Calculated properties

HSE06-D3(BJ)//r2SCAN+rVV10 run on α-cristobalite SiO2(101) with 4.9 single silanols per nm², reaction O-Si(NCO)3* + H2O → O-Si(NCO)2(OH)* + HNCO (co-reactant's ligand exchange; following O-H* + Si(NCO)4 → O-Si(NCO)3* + HNCO; the grafted Si is bonded to one O of the surface), 1.63 nm² cell (remark: r2SCAN+rVV10 missed its lab check on barriers) finished: activation barrier (from the adsorbed state) = 1.12 eV, transition-state energy (relative to the separated reactants) = 0.38 eV, reverse barrier (from the adsorbed products) = 1.11 eV